DFT results

| Formula | Symmetry | Case | Functional | Remark | Result |
|---|---|---|---|---|---|
| *AlCl₃ → *AlCl₂ + *Cl on the Al/Ir-terminated IrAl(110) facet | - | - | harmonic transition-state theory on optB88-vdW//rev-vdW-DF2 | the same calculation in rev-vdW-DF2 missed its lab check on barriers; the saddle is mainly another motion than the bond's breaking | log₁₀ of the forward rate constant k_f (s⁻¹) at 200 °C 9.3; log₁₀ of the forward rate constant k_f (s⁻¹) at 300 °C 9.9; log₁₀ of the forward rate constant k_f (s⁻¹) at 400 °C 10.3; 300 °C reverse rate constant per site at unit coverages, log10(k/s⁻¹) 9.5; base-10 logarithm of the reactive sticking coefficient at 300 °C 0.0 |
| AlSb | F-43m | slip by 1/6[11-2] on (111), in the glide set, beside an intrinsic fault, as in twinning | HSE06 on r²SCAN geometries | not checked against measurements | unstable stacking fault energy γ_usf relative to the perfect crystal, relaxed only along the fault normal 1155 mJ/m²; total fault energy after complete slip with respect to the perfect lattice (normal relaxation only) 26.4 mJ/m² |
| β-silicon nitride | - | Mn interstitial, in the most stable geometry along its diffusion pathway | r²SCAN | the supercell may bias an open shell's anisotropy; a doubtful electronic state; not checked against measurements | P_min (q = 0), lowest principal value of the elastic dipole tensor P_ij (P > 0 for expansion) 0.6 eV; intermediate eigenvalue of the elastic dipole tensor in charge state 0 (positive for lattice expansion) 0.9 eV; largest principal value of the elastic dipole tensor in charge state 0 (positive for lattice expansion) 12.2 eV |
| gas-phase ion-pair dissociation e⁻ + SiF₂(NH₃) → SiF(NH₃)⁺ + F⁻ + e⁻ | - | - | r²SCAN-D4//ωB97X-D3(BJ) | not checked against measurements | thermodynamic energy threshold E_thr at 0 K 9.20 eV |
| isolated system of one neutral bromine atom and one neutral lutetium atom | - | lowest-energy electronic solution found, classical scattering integral over the repulsive part of the pair potential, energy as E_CM | scalar-relativistic LDA | not checked against measurements | elastic momentum-transfer cross section Q_m at 100 eV 4.85 Å²; elastic momentum-transfer cross section Q_m at 300 eV 3.07 Å²; elastic momentum-transfer cross section Q_m at 1000 eV 1.72 Å²; elastic momentum-transfer cross section Q_m at 3000 eV 0.961 Å² |
| an isolated pair of neutral C and Ne atoms | - | lowest electronic state found, relative to the separate atoms | scalar-relativistic PBE0 | not checked against measurements | two-body interaction energy at 0.07 Å separation 7915.8 eV; two-body interaction energy at 0.1 Å separation 4734.9 eV; two-body interaction energy at 0.125 Å separation 3328.8 eV; two-body interaction energy at 0.15 Å separation 2444.6 eV; two-body interaction energy at 0.2 Å separation 1450.9 eV; two-body interaction energy at 0.25 Å separation 952.6 eV |
| the reaction RuCp2(g) + 9 O2(g) → Ru(s) + 8 CO2(g) + 2 CO(g) + 5 H2(g) | - | - | rev-vdW-DF2 | this method missed its lab check, putting depositions too far uphill | electronic energy of reaction -34.25 eV; reaction free energy at 200 °C with each gas at 1 bar -37.91 eV; reaction free energy at 300 °C with each gas at 1 bar -38.53 eV; reaction free energy at 400 °C with each gas at 1 bar -39.16 eV |
| an O vacancy near the interface of amorphous Hf0.5Zr0.5O2 on amorphous SiO2 | - | 2.7 Å into the amorphous Hf0.5Zr0.5O2 from interface 1, at a site bonded to 2 Hf + 1 Zr, Fermi level at the VBM of amorphous Hf0.5Zr0.5O2, against O2 molecules | HSE06 | one site in one model; includes a wider rearrangement of the stack; not converged with the cell's size; a lower structure may be missing; not checked against measurements | defect formation energy in charge state +2 -2.67 eV |
| Y-doped wurtzite GaN with Y on 33.3% of cation sites | - | no applied stress, one quasirandom Ga₃₂Y₁₆N₄₈ supercell, single-domain homogeneous reversal by way of the h-BN-type structure | r²SCAN | the same calculation in r2SCAN+rVV10 missed its lab check; real films switch at far lower fields | ideal coercive field from the steepest point of the switching energy profile, forward 22.5 MV/cm; intrinsic coercive field for backward switching, from the steepest slope of the energy path 23.3 MV/cm |
| Mo(110) with half a monolayer of O adsorbed at three-fold hollows in a (2×1) pattern | - | F atom (in F3S; bonded to S; F-S 1.55 Å; one of 2 alike) of reacted SF6 (split into F3S (on O) and 3 × F (on Mo)), surface coverage 0.89 nm⁻² | r²SCAN ΔSCF on r²SCAN+rVV10 geometries | not checked against measurements; other products may be lower | F 1s core-electron binding energy shift (ΔCEBE) relative to F bound to S in an isolated SF₆ molecule once the adsorbate-free substrate's work function is added -2.44 eV; F 1s initial-state shift vs. S-bound F in SF₆(g), adsorbate-free surface work function added 1.10 eV; final-state contribution to the F 1s core-level shift relative to F bonded to S in gas-phase SF₆, with the work function of the adsorbate-free surface added -3.54 eV |
| amorphous MoO₃, OH coverage 4.1 nm⁻² (native MoOx model) | - | reaction OH* + H2 → H* + H2O, A = 1.46 nm², P = 10 Pa | transition-state theory on rev-vdW-DF2//r²SCAN+rVV10 | r2SCAN+rVV10 missed its lab check on barriers; a higher saddle may lie on the way; a lower path may exist; one patch of a glass that a learned potential made; other bonds change too | log10 of the site-normalised net rate (s⁻¹) at 150 °C, parallel reactions not considered -16.7; log10 of the site-normalised net rate (s⁻¹) at 250 °C, parallel reactions not considered -12.3; log10 of the site-normalised net rate (s⁻¹) at 350 °C, parallel reactions not considered -9.3; log10 of the site-normalised net rate (s⁻¹) at 450 °C, parallel reactions not considered -7.2 |
| reactant complex of the gas-phase oxidative addition Ir(EtCp) + HI → IrH(EtCp)I | - | triplet state | PW6B95-D3(BJ)//ωB97X-D3(BJ) | not checked against measurements; strong spin-orbit coupling is left out | ΔH_298 with respect to the isolated reactants -120.8 kJ/mol |
| freestanding (100)-oriented monoclinic Hf₀.₅Zr₀.₅O₂ (P21/c) thin film with a thickness of 6 cation layers | - | alternating Hf/Zr layers, coverage of 4 H₂O per 27 Å² surface cell on each side | r²SCAN+rVV10 | not checked against measurements; some molecules are loosely bound and turn easily; sensitive to the arrangement of H | cation Bader charge averaged over cation layer 1 (layer 1 at the face with the higher vacuum level) 2.68 e; cation Bader charge averaged over cation layer 2 (layer 1 at the face with the higher vacuum level) 2.67 e; cation Bader charge averaged over cation layer 3 (layer 1 at the face with the higher vacuum level) 2.66 e; cation Bader charge averaged over cation layer 4 (layer 1 at the face with the higher vacuum level) 2.66 e; cation Bader charge averaged over cation layer 5 (layer 1 at the face with the higher vacuum level) 2.67 e; cation Bader charge averaged over cation layer 6 (layer 1 at the face with the higher vacuum level) 2.67 e |
| O-site vacancy in a low-density amorphous InGaZnO₄ model (5.53 g/cm³) | - | 168-atom model no. 3 | HSE06 (relaxed in HSE06) + transition-state theory with r²SCAN prefactors | a learned potential made the glass; not checked against measurements; corrected for the glass's own relaxation | log10 diffusion coefficient (cm²/s) of the defect with charge +2 at T = 100 °C -18.8; log10 diffusion coefficient (cm²/s) of the defect with charge +2 at T = 200 °C -15.3; log10 diffusion coefficient (cm²/s) of the defect with charge +2 at T = 300 °C -12.9; log10 diffusion coefficient (cm²/s) of the defect with charge +2 at T = 400 °C -11.3 |
| amorphous Ta₂O₅ with 4.7 OH per 100 Å² of surface | - | reaction O-H* + Hf(MeCp)2Me2 → O-Hf(MeCp)2Me* + CH4 (Hf(MeCp)2Me2 = dimethylbis(methylcyclopentadienyl)hafnium), 1.27 nm² of surface per supercell | r²SCAN+rVV10 | one patch of a glass that a learned potential made; the slab has a lower form | length of the Hf-O bond created by the reaction, measured in the product 2.03 Å |
| a-In–Ga–Zn–O with cation ratio In:Ga:Zn = 1:4:1 | - | Ga atom (bonded to 5 O; to 6 O without the defect; 3.89 Å from the defect) at interstitial H (charge -1; as a hydroxyl; nearest metals Ga at 2.4 Å, Ga at 2.4 Å, Ga at 2.5 Å, In at 2.7 Å and In at 2.9 Å) | r²SCAN | not checked against measurements; a learned potential made the glass; metals trap two of the electrons, and in HSE06 such forms are almost never as stable as charge +1; includes a lasting rearrangement of the glass; without the cell's charged background, about 0.2 eV higher per unit of positive charge; with the core hole its sign may differ | Ga 1s BE shift (initial state only) vs. mean Ga BE of the defect-free film 0.15 eV; initial-state Ga 1s core-level binding energy shift relative to the same atom in the defect-free structure 0.11 eV |
| clean tungsten (110) surface | - | reaction [C3H8N]* + Hf(NMe2)4 → NMe2* + [C3H8N]Hf(NMe2)3* (Hf(NMe2)4 = tetrakis(dimethylamido)hafnium) at a full inhibitor layer of trimethylamine (bound by NMe3 → C3H8N* + ½ H2; 3.4 per nm²), less one molecule per cell,, A = 1.48 nm², P = 10 Pa | transition-state theory on optB88-vdW//r²SCAN+rVV10 | not checked against measurements; an unconfirmed saddle; the product can fall back, so it assumes a further step that takes 1 s; with estimated vibrations | log10 of the site-normalised net rate (s⁻¹) at 150 °C, parallel reactions not considered -17.6; log10 of the site-normalised net rate (s⁻¹) at 250 °C, parallel reactions not considered -18.0; log10 of the site-normalised net rate (s⁻¹) at 350 °C, parallel reactions not considered -18.3 |
| bare anatase TiO₂(101) after fluorine-for-oxygen substitution (2.6 O nm⁻² replaced, F:O exchange ratio 2:1) | - | removal of one surface atom as TiF4(g), periodic surface cell, 1.16 nm² in area | rev-vdW-DF2//r²SCAN+rVV10 | not checked against measurements; an upper bound | E_removal (easiest site found, any ligands from the surface) 2.90 eV |
| (2×1) Si(100) with Cl on every dimer atom, one each | - | etch step (*Si)2(*SiCl)Si• + SF4(g) → (*Si)2(*SiCl)SiF + SF3(g) (the dangling bond taking F from SF4), periodic surface cell, 1.18 nm² in area | HSE06-D3(BJ)//r²SCAN+rVV10 | not checked against measurements | ΔE_ads before reaction (negative if bound) -0.20 eV; reaction energy ΔE = E(separated products) − E(separated reactants) -1.57 eV; energy change from the separated reactants to the products as adsorbed, desorption not included -1.78 eV; E_des of the gaseous product 0.21 eV |
| Ge(111), with one Cl on each top Ge atom | - | etch step (*Ge)3GeCl + Cl(g) → (*Ge)2GeCl2 + *Ge• (Cl• breaking the Ge-Ge back bond), 1.25 nm² cell | RPBE//r²SCAN+rVV10 | r2SCAN+rVV10 missed its lab check on barriers; a barrierless path may exist; a lower path may exist; its electronic state is in doubt; semilocal DFT tends to lower or remove radicals' barriers; the saddle may be that of another motion; without the halogen atom's spin-orbit coupling | transition state energy with respect to the separated reactants -0.10 eV |
| wurtzite AlN with Zn on 8.33% of the cation sites and Zr on 8.33% of the cation sites | - | stress-free, one quasi-random Al40Zn4Zr4N48 cell | r²SCAN+rVV10 | - | effective number of nearest neighbors of N 3.9; mean bond length of nitrogen atoms 1.913 Å |
| α-cristobalite SiO₂(101) surface with 4.9 single silanol groups per nm² | - | band of the O-H stretch of hydrogen-bonded OH bonded to Si (the higher in wavenumber of 2 such; one mode per cell) at the reacting site before the step O-Hf(C5H5)(NMe2)2* → O-HfH(C5H5)(NMe2)* + MeN=CH2 (earlier: HfCp(NMe2)3 binds at O-H and loses NMe2 as HNMe2), computational cell 1.6 nm² in area | rev-vdW-DF2 | such values missed their lab check in r2SCAN+rVV10 | band position (harmonic approximation) 3344 cm-1 |
| AlN(0001) with a mixed 3:1 NH₂:NH₃ termination, one group on every top Al atom | - | reaction N-H* + Mo(NtBu)2(NMe2)2 → N-Mo(NtBu)2(NMe2)* + HNMe2 (Mo(NtBu)2(NMe2)2 = bis(tert-butylimido)bis(dimethylamido)molybdenum), 1.00 nm² of surface per supercell | ωB97M-V//r²SCAN+rVV10 | not checked against measurements; the gaseous product is hardly bound there; the polar slab has an unscreened field | energy of the adsorbed products relative to the separated reactants 0.10 eV |
| a-SiN:H with 20 at.% H (Si₄₄N₆₂H₂₆ model) | - | one CO2 molecule | r²SCAN+rVV10 | not checked against measurements; the glass is a bond-switching model; for the intact gas, which may also react with the glass | binding energy at the deepest site in the host (free gas as zero, negative if bound, median across 5 cells) -0.24 eV; ZPE-corrected solution energy at the most stable site (relative to the free gas, negative if bound, median of 5 cells) -0.21 eV |